First-principles data

Within rev-vdW-DF2, the band of the rock of CH3 bonded to Si (mixed with the antisymmetric Si-C stretch of CH3 bonded to Si; the 2nd highest in wavenumber of 3 such; 2 modes per cell) at the reacting site after the step Hf-O-H* + SiMe3(NMe2) → Hf-O-SiMe3* + HNMe2 (earlier: HfCl4 binds at O-H and loses Cl as HCl, then H2O replaces the grafted group's Cl with OH, releasing HCl (three times)) on α-cristobalite SiO2(101) with 4.9 single silanols per nm² (1.6 nm² cell) (remark: not checked against measurements; another conformer than in r2SCAN+rVV10; the product may have lower forms) is found to have an infrared intensity per cell for polarization perpendicular to the surface of 19 km/mol.